Calculated properties

We ran r2SCAN+rVV10 on GaSBr (space group No. 62) and found that its volume is 26.3 Å³/atom.